First-principles data

Formula	Symmetry	Case	Theory	Remark	Result
Si2ON2	Cmc21	Nb on Si's site	r2SCAN with HSE06 band edges	less sure for a partly filled d or f shell; the host's gap may be too narrow; this method missed its lab check	donor level (+/0) above E_v 3.31 eV; donor level (+/0) below E_c 3.30 eV; acceptor level (0/-) above E_v 4.82 eV; acceptor level (0/-) below E_c 1.80 eV; double acceptor level (-/2-) above E_v 5.49 eV; double acceptor level (-/2-) below E_c 1.12 eV
gallium monoarsenide	-	point defect V_Ga, net magnetization 3 μB (q = 0), 2 μB (q = -1)	r2SCAN meta-GGA	the spin is unsure; this method missed its lab check	acceptor level (0/-) above E_v 0.03 eV; acceptor level (0/-) below E_c 0.93 eV
4H-carborundum	No. 186	point defect Zr_C, substitutional site 2a, coordination number 4 with Si ligands, mean bond length at the site 1.89 Å	G0W0 from r2SCAN + r2SCAN relaxation energies	less sure for a partly filled d or f shell; the host's gap may be too narrow; not converged with the cell's size; not checked against measurements	double donor level (2+/+) above E_v 1.78 eV; donor level (+/0) above E_v 2.59 eV
α-Si3N4	P31c	Au on Si's site, on the 6c site with 4 N neighbours at a mean 1.74 Å	r2SCAN with HSE06 band edges	spin-orbit coupling matters here, and is left out; less sure for a partly filled d or f shell; a charge may not be stable; the carriers may be the host's own; the host's gap may be too narrow	double donor level (2+/+) above E_v 0.20 eV; double donor level (2+/+) below E_c 5.94 eV